DFT results

crystal & space group & system & functional & remark & result \\
\hline
CH$_3$C-covered Al/Ru-terminated RuAl(110) & - & periodic surface cell of 1.01 square nanometres & rev-vdW-DF2 & not checked against measurements; a forced packing, past saturation & E$_{form}$ per adsorbate (mean, 11.8 nm⁻², reference states CH$_4$(g), H$_2$(g)) 2.41 eV \\
bare Ni(111) & - & ordered monolayer of the sulfonic acid C12H26O3S (R-SO3H → RSO3* + ½ H2, R = dodecyl), 4.81 molecules per nm², 1 per cell & optB88-vdW on rev-vdW-DF2 geometries & this kind of calculation missed its lab check; such changes were mostly too negative; noisy by about 0.05 eV & work function difference (coated minus uncoated) -0.47 eV \\
amorphous In-Ga-Zn oxide (In:Ga:Zn = 2:3:1) & - & nearest metal to an H on metal at interstitial H (charge -1) & r2SCAN ΔSCF & not checked against measurements; a learned potential made the glass; without the cell's charged background, about 0.2 eV higher per unit of positive charge; some sites include a lasting rearrangement of the glass; most sites probably have a lower form & average Zn 2p binding energy shift for 6 sites occupied by Zn, with respect to the Zn average in the defect-free film 0.01 eV; minimum Zn 2p core-level shift (CLS) across 6 Zn sites, referenced to the mean Zn binding energy in the defect-free film -0.31 eV; ΔBE(Zn 2p) relative to the Zn mean in the defect-free film (max of 6 Zn sites) 0.70 eV; average Zn 2p BE shift for the 3 sites with 3 O and 1 H nearest neighbors (vs. the Zn mean in the defect-free film) 0.27 eV; average Zn 2p BE shift for the 3 sites with 4 O and 1 H nearest neighbors (vs. the Zn mean in the defect-free film) -0.25 eV \\
a bilayer of ZrSSe (S-Zr-Se from the bottom) in AbC AbC stacking & - & sites lettered from the bottom, anions in capitals & r2SCAN+rVV10 & not checked against measurements & ΔV (top vacuum − bottom vacuum) -114.5 mV; areal density of electrons transferred from the bottom to the top layer -0.28 ×10¹² cm⁻² \\
low-density amorphous InGaZnO$_4$ (5.24 g/cm³) & - & O atom (neighbours Ga at 1.86 Å (which has 4 O), Ga at 2.02 Å (5 O), In at 2.24 Å (6 O), In at 2.37 Å (5 O); 3.37 Å from the defect) at an O vacancy (charge 0; the missing O was bonded to 2 Ga and 1 Zn; nearest metals Zn at 1.5 Å, Ga at 1.5 Å, Ga at 2.6 Å, In at 3.3 Å and In at 3.8 Å), broadened by 1 eV, energy scale aligned to the experimental peak of ZnO & LAK with a full core hole on r2SCAN geometries & not checked against measurements; a learned potential made the glass; includes a lasting rearrangement of the glass & O K-edge absorption cross section at the 1st of 3 peaks 0.97 Mb; O K-edge absorption cross section at the 2nd of 3 peaks 0.73 Mb; O K-edge absorption cross section at the 3rd of 3 peaks 0.78 Mb \\
zirconium silicate & I4$_1$/amd & complex of a P-for-Si substitution and an Al-for-Si substitution, ground-state structure at each charge state q & HSEsol & the pair may not be bound; not checked against measurements & relaxation volume (charge state -2, electron reservoir at the VBM) 10.4 Å³; V$_{rel}$ (q = -2, E$_F$ = CBM) 2.3 Å³; gradient of formation energy against tensile biaxial strain, (001) plane, charge -2, p-type limit (E$_F$ at VBM) -67 meV/%; minimum ∂E$_{form}$/∂ε over orientations, uniaxial tension along [100] with lateral relaxation, charge state -2, Fermi level at E$_v$ -41 meV/%; maximum strain derivative of the defect formation energy over orientations, uniaxial tension along [100], charge state -2, Fermi level at the VBM -22 meV/% \\
InAlP$_2$(P-4m2):Si_P 6.25%, 1.4×10²¹ cm⁻³ & - & neutral dopants arranged periodically in an ordered alloy, fixed undoped r2SCAN cell, without spin-orbit interaction & r2SCAN & not checked against measurements & energy of the lowest VBM-derived level in the doped crystal relative to the undoped VBM -0.384 eV; weight of the lowest split VBM level in the spectral function 12 %; energy shift upon doping of the second-lowest component of the split valence band maximum 0.229 eV; SW of the 2nd-lowest VBM sublevel 42 %; ΔE on doping of the third-lowest level into which the VB edge splits 0.364 eV; percentage spectral weight of the third-lowest split VBM level 37 % \\
c-silicon & - & complex of a vanadium interstitial and a substitutional Au impurity, charge 0, spin 1, about C3v symmetry, nucleus: V with 9 Si at 2.46 to 2.75 Å and 1 Au at 2.58 Å, part of the defect and with the most spin & DD-PBE0 on HSE06 geometries & - & Voronoi spin population of the atom 1.925 electrons \\
monoclinic ZrO2 & P21/c & Ga on Zr's site next to Ge on Zr's site, charge 0, spin 1/2, about C1 symmetry, nucleus: Zr with 7 O at 2.04 to 2.37 Å, 4.83 Å from the atom with the most spin & DD-PBE0 on HSE06 geometries & a lower, rearranged state exists; the isotropic part is numerically unsure by about 3 MHz; the isotropic part lacks core polarization & ⁹¹Zr isotropic hyperfine coupling constant -1.22 MHz \\
cyclo[CCHCH$_2$CH$_2$CHCHCHCH]* → cyclo[CCHCH$_2$CHCHCHCHCH]* + H* on Al/Cu-terminated θ-CuAl$_2$(101) & - & - & harmonic transition-state theory on optB88-vdW//rev-vdW-DF2 & the same calculation in rev-vdW-DF2 missed its lab check on barriers; the barrier may be too low, as DFT didn't follow the whole path & log10 of the rate constant of the forward reaction in s⁻¹ at 200 °C 0.0; log10 of the rate constant of the forward reaction in s⁻¹ at 300 °C 2.3; log10 of the rate constant of the forward reaction in s⁻¹ at 400 °C 4.0; log10 of the reverse rate constant in s⁻¹ at 300 °C, per site at unit coverages 3.1 \\
interstitial C at the coincidence interface of Al3Sc(111) with N-terminated TiN(111) & - & one solute atom per 0.87 nm², matched at 1:4 surface cells, rotated by 0°, TiN strained by -3.4% and -3.4% & r2SCAN & this method missed its lab check; an idealized interface, with no sites tried inside the TiN; the conductor would break within itself first & Rice-Wang change in cleavage work per impurity atom (negative when embrittling), impurity left on the Al$_3$Sc side of the cleaved interface -0.55 eV; shift in the work of separation per unit interface area due to segregation, for cleavage leaving the solute on Al$_3$Sc -0.10 J m⁻² \\
theta-alumina & - & complex of an Al vacancy and a N-for-O substitution, charge -1, spin 1/2, on the Al site with 4 O at a mean 1.77 Å and the O site with 3 Al at a mean 1.79 Å, about C1 symmetry, nucleus: Al with 5 O at 1.79 to 2.06 Å, part of the defect, 4.82 Å from the atom with the most spin & DD-PBE0 on HSE06 geometries & this charge is never the stable one & e²qQ/h of ²⁷Al -13.6 MHz; Voronoi spin population of the atom 0.000 electrons \\